DFT results

Ta₃W intermetallic (P4/mmm, tetragonal) by r2SCAN meta-GGA => L* 73, colour parameter a* 1, b* (CIELAB color) -2, CIE 1976 a,b chroma 2